amorphous mixed oxide of indium, gallium and zinc in the atomic proportions 3:2:1, Zn atom (bonded to 4 O; 3.75 Å from the defect) at an O vacancy (charge 0; the missing O was bonded to 1 In, 1 Ga and 1 Zn; nearest metals Zn at 1.6 Å, Ga at 1.6 Å, In at 2.2 Å, Ga at 3.2 Å and Ga at 3.7 Å) by HSE06 on r2SCAN geometries (remark: such values missed their lab check; a learned potential made the glass) → ⁶⁷Zn quadrupolar coupling constant C_Q -18.7 MHz